Computed values

We ran HISS on a (11-20)-oriented CsYMnBr6 surface in P312 (7.0 Å thick) and found that its magnetic moment per atom is 0.56 μB per atom.
When HfTa2Mn3 in P4/mmm is calculated with r²SCAN, the magnetic moment per atom is 0.07 μB per atom.